Compound; Space group; Method; L* (CIELAB colour); Redness (a*); b* (CIELAB color); CIE 1976 a,b chroma
Sc₅GeBi₄; I4/m, no. 87; r2SCAN+rVV10; 72; 0.00; -3; 3
TiVW; Imma, no. 74; r²SCAN; 82; 0.00; 5; 5